DFT results

chlorine substituted for silicon at the (110) twin boundary in MnP-structured NiSi, solute coverage 1.47 atoms/nm² | RPBE (remark: not checked against measurements) | E$_{seg}$ at the most stable site vs. the same site type in bulk NiSi (negative if bound): -0.42 eV
the gas-phase reaction CoBr3 → CoBr2 + Br | a collision-limit estimate on r2SCAN-D4//PBE0-D3(BJ) (remark: not checked against measurements) | log10 of an upper bound on the high-pressure rate constant in s⁻¹ at 200 °C: -6.1 | log10 of an upper bound on the high-pressure rate constant in s⁻¹ at 300 °C: -2.3 | log10 of an upper bound on the high-pressure rate constant in s⁻¹ at 400 °C: 0.4
Si(111) with a monolayer of H (one on each outermost Si atom), etch step (*Si)3Si• + CH2F2(g) → (*Si)3SiF + CH2F(g) (the dangling bond taking F from CH2F2), 1.15 nm² supercell | transition-state theory on RPBE//r2SCAN+rVV10 (remark: r2SCAN+rVV10 missed its lab check on barriers; semilocal DFT tends to lower or remove radicals' barriers) | log₁₀ of the barrier-crossing rate (s⁻¹ per free site) from the gas phase at 25 °C and 1 Torr: -13.1 | log₁₀ of the barrier-crossing rate (s⁻¹ per free site) from the gas phase at 250 °C and 1 Torr: -6.0 | log₁₀ of the barrier-crossing rate (s⁻¹ per free site) from the gas phase at 600 °C and 1 Torr: -2.0
reaction Mo(Cp)* → Mo(cyclo[CCHCHCHCH])* + H* on Mo(110) | harmonic transition-state theory on r2SCAN+rVV10//rev-vdW-DF2 (remark: the same calculation in rev-vdW-DF2 missed its lab check on barriers; the barrier may be too low, as DFT didn't follow the whole path) | log10 of the forward rate coefficient in s⁻¹ at 200 °C: 6.5 | log10 of the forward rate coefficient in s⁻¹ at 300 °C: 7.7 | log10 of the forward rate coefficient in s⁻¹ at 400 °C: 8.6 | log10 of the reverse rate constant in s⁻¹ at 300 °C, per site at unit coverages: 3.7
gas-phase dissociative electron attachment e⁻ + GaCpMe2 → GaCpMe⁻ (rearranged) + CH3 | B2GP-PLYP-D3(BJ)//ωB97X-D3(BJ) (remark: not checked against measurements) | 0 K thermochemical threshold energy: 1.46 eV
amorphous In-Ga-Zn-O (In:Ga:Zn = 1:3:2), O atom (bonded to 1 In and 2 Ga at 1.84 to 2.15 Å), undefected host, quenched structure no. 3 | r2SCAN (remark: such values missed their lab check; a learned potential made the glass) | ¹⁷O quadrupole coupling C_Q (eQV_zz/h): 5.20 MHz | electric-field-gradient (EFG) asymmetry η: 0.66
amorphous In-Ga-Zn-O (In:Ga:Zn = 1:3:6), Ga atom (bonded to 4 O; 2.98 Å from the defect) at interstitial H (charge -1; as a hydroxyl; nearest metals Zn at 2.5 Å, Zn at 2.6 Å, In at 2.7 Å, Ga at 3.0 Å and Zn at 3.0 Å) | HSE06 on r2SCAN geometries (remark: such values missed their lab check; a learned potential made the glass; it may ionize in a larger cell; metals trap two of the electrons, and in HSE06 such forms are almost never as stable as charge +1; includes a lasting rearrangement of the glass) | ⁷¹Ga C_Q: 20.0 MHz
Ge(111) with a monolayer of F (one on each outermost Ge atom), etch step (*Ge)2GeF2 + HF(g) → (*Ge)GeF3 + *GeH (HF breaking the Ge-Ge back bond; once the site has reacted with 1 F2), 1.25 nm² supercell | r2SCAN+rVV10 (remark: not checked against measurements; an adsorbed atom starts beneath the surface) | initial-state adsorption energy E$_{ad}$ (negative for binding): -0.41 eV